Computed values

Task: estimate the r2SCAN result for AlN [P63mc] (wurtzite structure, in compression along [2-1-10], other stresses relaxed).
Answer: distance between the Al-N neighbours that the load stretches most (at 0% compressive strain) 1.887 Å, distance between the Al-N neighbours that the load stretches most (at 0.8% compressive strain) 1.886 Å, distance between the Al-N neighbours that the load stretches most (at 2% compressive strain) 1.884 Å, distance between the Al-N neighbours that the load stretches most (at 4% compressive strain) 1.881 Å, distance between the Al-N neighbours that the load stretches most (at 6% compressive strain) 1.877 Å and distance between the Al-N neighbours that the load stretches most (at 8% compressive strain) 1.873 Å